With ωB97X-D3(BJ), we obtain for the TS of the ligand exchange SiF$_4$(g) + SiH$_2$Cl$_2$(g) → SiHF$_3$(g) + SiHCl$_2$F(g) (singlet path) a Si-F distance (breaking bond) of 1.80 Å, a Mayer bond order (MBO) of the Si–F bond being broken of 0.66, a Si-H distance (breaking bond) of 1.64 Å, a Mayer bond order (MBO) of the Si–H bond being broken of 0.49, a distance between the Si and H atoms of the bond being made of 1.62 Å and a MBO(Si···H) for the bond being formed of 0.48.